1. Zn2SiO4-V [Imma], Se_O (site 1 of 4), sublattice concentration 1/16: GGA-PBEsol substitution energy 5.54 eV
2. trigonal CdZn2Se3 [P3m1], Cu_Zn (site 1 of 2), sublattice concentration 1/8: B3LYP (remark: doubtful) net magnetic moment of the simulation cell (spin only) 0.008 μ_B, maximum local spin moment 0.004 μ_B
3. cubic Cs2OsCl6 [Fm-3m], neutral V_Os, calculated in a cell of 36 atoms: GGA-PBEsol density of states N(E) averaged over approximately EF ± 0.4 eV 0.702 states/eV per atom, spin polarisation near the Fermi level -9.83 %, net magnetic moment of the simulation cell (spin only) 7.893 μ_B, maximum local spin moment 1.857 μ_B
4. triclinic BiSb2GaTe6 [P1]: rVV10 (remark: doubtful: the cell's symmetry or starting geometry may have kept it from a lower structure) lattice constant a 4.332 Å, cell length b 7.543 Å, c-axis length 10.51 Å
5. tetragonal RhGa4Al [I4/mcm], Si_Al, sublattice concentration 1/4: MACE-MPA-0 (machine-learned potential) substitution energy 0.66 eV
6. Mg2Zn3Al2, (010)-oriented film, ≈10-Å-thick layer, indices in the ordered crystal's lattice basis: HSE workfunction 4.18 eV
7. FeGeO3 clinopyroxene(001) surface [C2/c], 10.0 Å thin film: HSE calculated VBM–CBM gap 1.78 eV
8. Rh3Sn [Fmmm]: HSE12 elastic Debye temperature θD 360.1 K